Within HSE06 hybrid DFT, Tl2WO6 (space group P2/c) is found to have a computed band gap of 2.51 eV. Within r2SCAN meta-GGA, triclinic Mo3O22V4W (space group No. 1) is found to have a computed band gap of 1.78 eV. orthorhombic CoReSi (space group No. 62) was studied in r2SCAN meta-GGA, where its computed band gap equals 0.00 eV. Within r2SCAN+U, rhombohedral Al4BeNiO8 (space group No. 166) is found to have a computed band gap of 4.28 eV. Within HSE06 hybrid DFT, orthorhombic Cs7SbTe2 (space group No. 71) is found to have a computed band gap of 0.99 eV. BaSrRu4As4 (space group P4/mmm) was studied in r2SCAN meta-GGA, where its computed band gap equals 0.00 eV. Within HSE06 hybrid DFT, rhombohedral CaIO6Rb3 (space group No. 167) is found to have a computed band gap of 3.93 eV. tetragonal ordered Sn0.5Si0.5Se2 (space group No. 82) was studied in HSE06 hybrid DFT, where its computed band gap equals 2.58 eV. Within HSE06 hybrid DFT, pyrochlore Ge2In2O7 is found to have a computed band gap of 3.14 eV. Measurements on Ge2In2O7 (C2/m) find a band gap of 4.43 eV. Within HSE06 hybrid DFT, BiInO3 (space group R-3) is found to have a computed band gap of 2.64 eV. hexagonal Pd3Pt3Sb2Si (space group No. 189) was studied in r2SCAN meta-GGA, where its computed band gap equals 0.00 eV. cubic perovskite NbO3Rb was studied in r2SCAN meta-GGA, where its computed band gap equals 1.86 eV. orthorhombic BGe2Ni11Te3 (space group No. 38) was studied in r2SCAN meta-GGA, where its computed band gap equals 0.00 eV. triclinic Ag16Cd7Ge8PdS32 (space group No. 1) was studied in r2SCANh, where its computed band gap equals 1.12 eV. AgSbO3 (space group Pmma) was studied in HSE06 hybrid DFT, where its computed band gap equals 1.57 eV. As measured, AgSbO3 (phase not stated) has a band gap of 2.3 eV. Within B3LYP, Ba16AcSn15O47F (space group P1) is found to have a computed band gap of 2.82 eV.